harmonic transition-state theory on r2SCAN+rVV10//rev-vdW-DF2 predicts that the reaction SiH3N(CH3)2* → N(CH3)2* + SiH3* on Si-terminated IrSi(011) (axes b < a < c) precovered with 7.6 Cl per nm² (1.57 nm² cell) (remark: the same calculation in rev-vdW-DF2 missed its lab check on clean surfaces' barriers; it may split as it lands; the layer rearranges into a higher form than its reference, and a lower one may exist; may be too fast, as any rise to the separated fragments isn't counted) has a log10 of the forward rate constant in s⁻¹ (200 °C) of -10.7, a log10 of the forward rate constant in s⁻¹ (300 °C) of -7.1 and a log10 of the forward rate constant in s⁻¹ (400 °C) of -4.6.
harmonic transition-state theory on rev-vdW-DF2 gives the reaction SiH2SiH2* → 2 SiH2* on Ni-terminated δ-Ni2Si(100) (axes b < a < c) precovered with 13.4 Si per nm² (cell cross-section 1.05 nm^2) (remark: this method missed its lab check on clean surfaces' barriers; the surface itself rearranges; the barrier may be too high, as the path starts above the reactants' lowest state; the saddle has no imaginary mode on a rigid slab) a log10 of the forward rate constant in s⁻¹ (200 °C) of 2.7, a log10 of the forward rate constant in s⁻¹ (300 °C) of 4.4 and a log10 of the forward rate constant in s⁻¹ (400 °C) of 5.6.
harmonic transition-state theory on rev-vdW-DF2 gives the reaction Ti(CH3CH(CH3)O)2* → Ti(CH3CH(CH2)O)(CH3CH(CH3)O)* + H* on Si/Ti-terminated Ti5Si3(0001) (remark: this method missed its lab check on barriers; the program warned about an electronic state) a log10 of the forward rate constant in s⁻¹ (200 °C) of 8.2, a log10 of the forward rate constant in s⁻¹ (300 °C) of 8.9, a log10 of the forward rate constant in s⁻¹ (400 °C) of 9.3 and a log10 of the backward rate constant in s⁻¹ (300 °C, per site at unit coverages) of -4.9.
harmonic transition-state theory on r2SCAN+rVV10//rev-vdW-DF2 predicts that the breakup of surface-bound Ru(CH2CHCHCH2)(CO)3 into adsorbed Ru(CO)3 and CH2CHCHCH2 fragments on the (0001) face of ruthenium already carrying 7.5 NH per square nanometer (cell cross-section 1.59 nm^2) (remark: the same calculation in rev-vdW-DF2 missed its lab check on clean surfaces' barriers; a ligand is bound by another atom than usual; the layer has a lower arrangement that the search missed; no saddle, and the path may rise further; may be too fast, as any rise to the separated fragments isn't counted) has a log10 of the forward rate constant in s⁻¹ (200 °C) of 1.8, a log10 of the forward rate constant in s⁻¹ (300 °C) of 4.2 and a log10 of the forward rate constant in s⁻¹ (400 °C) of 5.8.
harmonic transition-state theory on RPBE//rev-vdW-DF2 gives the reaction Ru(C6H6)(chd)* → Ru(cyclo[CCHCHCHCHCH])(chd)* + H* on Al-terminated RuAl(100) precovered with 22.3 Ru per nm² (1.61 nm² cell, chd: 1,3-cyclohexadiene) (remark: the surface itself rearranges; an adsorbate's ring lies on the surface, and has nearly left its metal; it may split as it lands; the barrier may be far too high, as the path may not begin at the reactant's lowest pose; the program warned about an electronic state; the search may have missed a lower arrangement of the layer; a lower path, on which other bonds change too, may exist; the barrier may be too low, as DFT didn't follow the whole path; may be too fast, as any rise to the separated fragments isn't counted) a log10 of the forward rate constant in s⁻¹ (200 °C) of -1.1, a log10 of the forward rate constant in s⁻¹ (300 °C) of 1.4 and a log10 of the forward rate constant in s⁻¹ (400 °C) of 3.1.
harmonic transition-state theory on RPBE//rev-vdW-DF2 predicts that the decomposition of adsorbed CH3CH2C to adsorbed CH3CHC and adsorbed H on silicon-terminated HfSi(210) (indexed with b < c < a) has a log10 of the forward rate constant in s⁻¹ (200 °C) of 7.1, a log10 of the forward rate constant in s⁻¹ (300 °C) of 8.1, a log10 of the forward rate constant in s⁻¹ (400 °C) of 8.8 and a log10 of the backward rate constant in s⁻¹ (300 °C, per site at unit coverages) of 9.0.
harmonic transition-state theory on RPBE//rev-vdW-DF2 predicts that the reaction Hf(NH)I4* + H* → Hf(NH)I3* + HI* on Hf/N-terminated HfN(100) (remark: a much lower path may exist; the path's real top is probably higher; only an estimate, as no saddle converged; a reactant or product has no intact minimum) has a log10 of the forward rate constant in s⁻¹ (200 °C, per site at unit coverages) of -10.2, a log10 of the forward rate constant in s⁻¹ (300 °C, per site at unit coverages) of -6.1 and a log10 of the forward rate constant in s⁻¹ (400 °C, per site at unit coverages) of -3.2.
harmonic transition-state theory on rev-vdW-DF2 gives the reaction CH3CH* → CH2CH* + H* on Al/Cu-terminated θ-CuAl2(101) (remark: this method missed its lab check on barriers) a log10 of the forward rate constant in s⁻¹ (200 °C) of 2.3, a log10 of the forward rate constant in s⁻¹ (300 °C) of 4.1, a log10 of the forward rate constant in s⁻¹ (400 °C) of 5.3 and a log10 of the backward rate constant in s⁻¹ (300 °C, per site at unit coverages) of 4.0.
harmonic transition-state theory on RPBE//rev-vdW-DF2 gives dissociation of adsorbed cyclo[C(CH2CH3)(SiI2)CHCHCHCH] into cyclo[C(CH2CH3)(SiI)CHCHCHCH]* and I* on Co/Si-terminated CoSi2(110) a log10 of the forward rate constant in s⁻¹ (200 °C) of 13.0, a log10 of the forward rate constant in s⁻¹ (300 °C) of 13.1, a log10 of the forward rate constant in s⁻¹ (400 °C) of 13.1 and a log10 of the backward rate constant in s⁻¹ (300 °C, per site at unit coverages) of 8.5.
harmonic transition-state theory on RPBE//rev-vdW-DF2 gives the surface reaction (CH3)3CNH2_ads → CH3C(CH2)(CH3)NH2_ads + H_ads on Mo(110) with 2.9 × 10¹⁴ cm⁻² of preadsorbed (CH3)3CN (cell cross-section 1.75 nm^2) (remark: may be too fast, as any rise to the separated fragments isn't counted; the reactant is unbound in this method, so this means little) a log10 of the forward rate constant in s⁻¹ (200 °C) of 1.0, a log10 of the forward rate constant in s⁻¹ (300 °C) of 3.0 and a log10 of the forward rate constant in s⁻¹ (400 °C) of 4.4.
harmonic transition-state theory on RPBE//rev-vdW-DF2 predicts that the surface reaction CH3CH2I_ads → CH3CHI_ads + H_ads on Rh(111) with 9.9 × 10¹⁴ cm⁻² of preadsorbed CO (cell cross-section 1.01 nm^2) (remark: the reactant is unbound in this method, so this means little) has a log10 of the forward rate constant in s⁻¹ (200 °C) of -5.7, a log10 of the forward rate constant in s⁻¹ (300 °C) of -2.6 and a log10 of the forward rate constant in s⁻¹ (400 °C) of -0.4.
harmonic transition-state theory on optB88-vdW//rev-vdW-DF2 gives the reaction AlCpI2* → AlI2* + (Cp)* on Al-terminated NiAl(100) (remark: the same calculation in rev-vdW-DF2 missed its lab check on barriers; an adsorbate's ring lies on the surface, and has nearly left its metal) a log10 of the forward rate constant in s⁻¹ (200 °C) of 11.8, a log10 of the forward rate constant in s⁻¹ (300 °C) of 12.1 and a log10 of the forward rate constant in s⁻¹ (400 °C) of 12.4.
harmonic transition-state theory on rev-vdW-DF2 gives the splitting of surface-bound SiH2I2 into surface-bound SiH2I and I on the Ni/Si-terminated (111) face of NiSi already carrying 8.6 CO adsorbates per square nanometer (cell cross-section 1.16 nm^2) (remark: this method missed its lab check on clean surfaces' barriers; the surface itself rearranges; it may split as it lands; the layer rearranges into a higher form than its reference, and a lower one may exist) a log10 of the forward rate constant in s⁻¹ (200 °C) of -8.7, a log10 of the forward rate constant in s⁻¹ (300 °C) of -5.0 and a log10 of the forward rate constant in s⁻¹ (400 °C) of -2.4.
harmonic transition-state theory on RPBE//rev-vdW-DF2 gives bond cleavage in adsorbed SiCl2CH3 yielding SiClCH3* + Cl* on the Mo/Si termination of tetragonal MoSi2(110) a log10 of the forward rate constant in s⁻¹ (200 °C) of 13.0, a log10 of the forward rate constant in s⁻¹ (300 °C) of 13.1, a log10 of the forward rate constant in s⁻¹ (400 °C) of 13.1 and a log10 of the backward rate constant in s⁻¹ (300 °C, per site at unit coverages) of 9.6.
harmonic transition-state theory on r2SCAN+rVV10//rev-vdW-DF2 predicts that the reaction HCl* + O* → OH* + Cl* on Si-terminated ZrSi2(021) (axes c < a < b) (remark: the same calculation in rev-vdW-DF2 missed its lab check on barriers) has a log10 of the forward rate constant in s⁻¹ (200 °C, per site at unit coverages) of 12.3, a log10 of the forward rate constant in s⁻¹ (300 °C, per site at unit coverages) of 12.2, a log10 of the forward rate constant in s⁻¹ (400 °C, per site at unit coverages) of 12.2 and a log10 of the backward rate constant in s⁻¹ (300 °C, per site at unit coverages) of -0.7.
harmonic transition-state theory on r2SCAN+rVV10//rev-vdW-DF2 predicts that the reaction Ir(EtCp)(CO)2* + O* → Ir(cyclo[C(CHCH3)CHCHCHCH])(CO)2* + OH* on Ir(111) precovered with 7.4 O per nm² (cell cross-section 1.61 nm^2) (remark: the same calculation in rev-vdW-DF2 missed its lab check on clean surfaces' barriers; may be too fast, as any rise to the separated fragments isn't counted) has a log10 of the forward rate constant in s⁻¹ (200 °C, per site at unit coverages) of 2.1, a log10 of the forward rate constant in s⁻¹ (300 °C, per site at unit coverages) of 3.9 and a log10 of the forward rate constant in s⁻¹ (400 °C, per site at unit coverages) of 5.3.
harmonic transition-state theory on r2SCAN+rVV10//rev-vdW-DF2 predicts that Si3H8* → SiH3SiH2SiH2* + H* on Si-terminated PtSi(011) (b < a < c) with 15.8 Si nm⁻² preadsorbed (cell cross-section 1.58 nm^2) (remark: the same calculation in rev-vdW-DF2 missed its lab check on clean surfaces' barriers; the search may have missed a lower arrangement of the layer) has a log10 of the forward rate constant in s⁻¹ (200 °C) of 4.4, a log10 of the forward rate constant in s⁻¹ (300 °C) of 5.6, a log10 of the forward rate constant in s⁻¹ (400 °C) of 6.5 and a log10 of the reaction probability per collision from the gas (300 °C) of -6.4.
harmonic transition-state theory on RPBE//rev-vdW-DF2 predicts that the reaction HI* → H* + I* on Al-terminated Al3Ti(110) precovered with 6.4 I per nm² (cell cross-section 1.4 nm^2) (remark: the layer has a lower arrangement that the search missed; may be too fast, as any rise to the separated fragments isn't counted) has a log10 of the forward rate constant in s⁻¹ (200 °C) of 0.2, a log10 of the forward rate constant in s⁻¹ (300 °C) of 2.3, a log10 of the forward rate constant in s⁻¹ (400 °C) of 3.7 and a log10 of the reaction probability per collision from the gas (300 °C, if the layer doesn't block it) of -13.2.
harmonic transition-state theory on RPBE//rev-vdW-DF2 predicts that the reaction Si3H8* + Cl* → SiH3SiH2SiH2* + HCl* on Si-terminated NbSi2(10-12) precovered with 9.1 Cl per nm² (1.53 nm² cell) (remark: the surface itself rearranges; an adsorbed state may be short-lived; it may split as it lands; the layer rearranges into a higher form than its reference, and a lower one may exist; the layer has a lower arrangement that the search missed; the barrier may be too high, as the path starts above the reactants' lowest state; the search may have missed a lower arrangement of the layer; may include a further rebuilding of the surface) has a log10 of the forward rate constant in s⁻¹ (200 °C, per site at unit coverages) of -23.2, a log10 of the forward rate constant in s⁻¹ (300 °C, per site at unit coverages) of -17.2 and a log10 of the forward rate constant in s⁻¹ (400 °C, per site at unit coverages) of -12.9.
harmonic transition-state theory on optB88-vdW//rev-vdW-DF2 gives the dissociation of adsorbed CF2O into adsorbed CF2 and O on Pt(111) (remark: the same calculation in rev-vdW-DF2 missed its lab check on barriers) a log10 of the forward rate constant in s⁻¹ (200 °C) of -4.3, a log10 of the forward rate constant in s⁻¹ (300 °C) of -1.7, a log10 of the forward rate constant in s⁻¹ (400 °C) of 0.2, a log10 of the backward rate constant in s⁻¹ (300 °C, per site at unit coverages) of 5.0 and a log10 of the reaction probability per collision from the gas (300 °C) of -14.5.
harmonic transition-state theory on rev-vdW-DF2 gives the reaction CHNH2* → CNH2* + H* on Al-terminated D023-ZrAl3(110) (remark: this method missed its lab check on barriers) a log10 of the forward rate constant in s⁻¹ (200 °C) of 5.4, a log10 of the forward rate constant in s⁻¹ (300 °C) of 6.7, a log10 of the forward rate constant in s⁻¹ (400 °C) of 7.7 and a log10 of the backward rate constant in s⁻¹ (300 °C, per site at unit coverages) of 6.7.
harmonic transition-state theory on r2SCAN+rVV10//rev-vdW-DF2 predicts that the elementary step CHCHNH2* + * → CHCHNH* + H* on Ni2Al3(10-11) with Al termination (remark: the same calculation in rev-vdW-DF2 missed its lab check on barriers) has a log10 of the forward rate constant in s⁻¹ (200 °C) of 3.2, a log10 of the forward rate constant in s⁻¹ (300 °C) of 5.1, a log10 of the forward rate constant in s⁻¹ (400 °C) of 6.4 and a log10 of the backward rate constant in s⁻¹ (300 °C, per site at unit coverages) of -1.5.
harmonic transition-state theory on r2SCAN+rVV10//rev-vdW-DF2 predicts that the decomposition of adsorbed SiHCl3 to adsorbed SiCl3 and adsorbed H on silicon-terminated Mo3Si(110) with 8.9 preadsorbed silicon atoms per square nanometer (cell cross-section 1.35 nm^2) (remark: the same calculation in rev-vdW-DF2 missed its lab check on clean surfaces' barriers; may be too fast, as any rise to the separated fragments isn't counted) has a log10 of the forward rate constant in s⁻¹ (200 °C) of 7.6, a log10 of the forward rate constant in s⁻¹ (300 °C) of 8.4, a log10 of the forward rate constant in s⁻¹ (400 °C) of 8.9 and a log10 of the reaction probability per collision from the gas (300 °C) of -3.8.
harmonic transition-state theory on r2SCAN+rVV10//rev-vdW-DF2 predicts that the cleavage of one I atom from adsorbed CH3I to form CH3* and I* on the Sc/Si termination of ScSi(010) (axes chosen so that c < a < b) (remark: the same calculation in rev-vdW-DF2 missed its lab check on barriers) has a log10 of the forward rate constant in s⁻¹ (200 °C) of 13.0, a log10 of the forward rate constant in s⁻¹ (300 °C) of 13.1, a log10 of the forward rate constant in s⁻¹ (400 °C) of 13.1, a log10 of the backward rate constant in s⁻¹ (300 °C, per site at unit coverages) of -9.6 and a log10 of the reaction probability per collision from the gas (300 °C) of 0.0.